Calculated properties

Q: What does MACE-MPA-0 (machine-learned potential) give for a (100)-oriented orthorhombic ordered GaAs0.2Sb0.8 surface (Imm2, orthorhombic) (4.3 Å thick)?
A: The γ_surf is 0.38 J m⁻².

Task: estimate the DFT (PBEsol) result for neutral F in an interstitial position (F_i) in B2 CsCl (32-atom simulation cell, Cl-rich chemical potentials).
Answer: E_f -0.57 eV

Task: estimate the optB88-vdW result for an In atom occupying a Zn lattice site (In_Zn) in rhombohedral SnZnMgGeO6 (R3, rhombohedral) (substituted fraction x = 1/4) (remark: doubtful: it includes the strain energy of another functional's geometry).
Answer: substitution energy E_sub 1.09 eV

Task: estimate the PET-OMat-S (machine-learned potential) result for the (10-11) surface of alpha-MoB2 (P6/mmm) (6.1 Å film).
Answer: γ_surf 1.04 J m⁻²

Q: What does DFT (PBEsol) give for a thin (101)-oriented layer of CuO (≈8 Å thick, O → Se substitution at the outermost O sites) (remark: doubtful: the cells may be in different spin or electronic states, so their differences needn't come from the stated change)?
A: The electron work function is 4.97 eV.

Task: estimate the MACE-MPA-0 (machine-learned potential) result for rhombohedral Bi2Ni2TiMg (R3m, rhombohedral).
Answer: elastic stiffness c44 40.21 GPa

Q: What does DFT (PBE) give for tetragonal MnSrO3 (I4/mcm, tetragonal)?
A: The max. atomic spin moment m_s is 2.547 μB.
Measurements on MnSrO3 (cubic, Pm-3m) find an ordered moment of 2.6 μB (for Mn, 77 K).

Q: What does DFT-LDA give for monoclinic Ge4AsS2Cl (Pm, monoclinic)?
A: The E_form is -0.28 eV per atom.